* FeCoPt (C2/m), +2% biaxial strain in the (100) plane: MACE-MPA-0 (machine-learned potential) E(ε) − E(0) 10.65 meV/atom, mean in-plane normal stress in the tension-positive convention 6.297 GPa